Simulation summary

Crystal, Symmetry, Case, Method, Result
AlSn₃Cu₂, Fmm2, -3.6% [010] uniaxial strain, revTPSS, N(E) within ~0.2 eV of E_F 0.363 states/eV per atom
CaTi2Ir2, I4/mmm, at 2.5 GPa, PBEsol+DMFT, calculated energy gap 0.0 eV